Calculated properties

Task: estimate the rev-vdW-DF2 result for Cu(111) with B at the transition state for inward diffusion (B at 2.0 at./nm², between its strongest binding sites 0 to 2.15 Å and 2.15 to 4.3 Å under the surface).
Answer: largest displacement of a host atom 1.64 Å and strain energy of the host lattice 2.12 eV

Task: estimate the rev-vdW-DF2 result for the transition state for diffusion of B into the stepped Mo(321) surface (1.8 B atoms/nm², between its most stable site up to 2.15 Å deep and that 2.15 to 4.3 Å deep).
Answer: largest displacement of a host atom 0.52 Å and strain energy of the host lattice 2.41 eV

Task: estimate the rev-vdW-DF2 result for the transition state for diffusion of O into the Si-terminated tetragonal MoSi2(112) surface (O coverage 4.8 nm⁻² (4 per cell), least strongly bound atom between its lowest-energy surface and subsurface (depth ≤ 2.15 Å) sites, others stay on the surface).
Answer: largest displacement of a host atom (in the cell, from all its O atoms together) 1.27 Å and strain energy of the host lattice (in the cell, from all its O atoms together) 3.26 eV

Task: estimate the rev-vdW-DF2 result for surface-bound atomic fluorine on iridium (111) (F coverage 10.3 atoms/nm² (6 per cell), most weakly bound adatom at its most stable site, the rest staying adsorbed).
Answer: largest displacement of a host atom (in the cell, from all its F atoms together) 0.07 Å and strain energy of the host lattice (in the cell, from all its F atoms together) 0.17 eV